Simulation summary

| Formula | Symmetry | Case | Method | Result |
|---|---|---|---|---|
| VPd₂Ge₃ | Pmc2₁ | no spin | r²SCAN | formation energy from the elements -0.34 eV per atom |
| Tc2ZnSi3 | P4mm | - | r²SCAN | ρ 7.35 g/cm^3; energy relative to competing phases 25 meV/atom; cohesion energy 5.12 eV per atom |
| Mn4Pd3Zn | Pmmm | (001) surface | r²SCAN | surface energy per unit area 1.51 J m⁻² |
| Ca2TaWO6 | P21/c | - | r²SCAN | formation energy from the elements -2.86 eV per atom |
| Zr₂Ir₃Pt₃ | P4mm | (112)-oriented surface | r²SCAN | surface energy per unit area 2.56 J m⁻² |
| TlCd₅O(OH)₆F₅ | Pm | - | an optimally tuned hybrid (PBE-based, with a spin-orbit correction) | calculated difference between the minimum direct gap and the fundamental gap with the optimally tuned hybrid functional 0.00 eV |
| Sr₂Bi₂O₇ | Imma | - | HSE | calculated smallest valence-to-conduction band separation at the same k-point 1.79 eV; calculated band gap in the presence of spin-orbit coupling 1.69 eV |
| CuSiO | C2 | no spin | r²SCAN | ρ 4.32 g/cm^3; cohesion energy 5.27 eV per atom; electronic density of states at the Fermi level N(EF) 0.113 per eV per atom |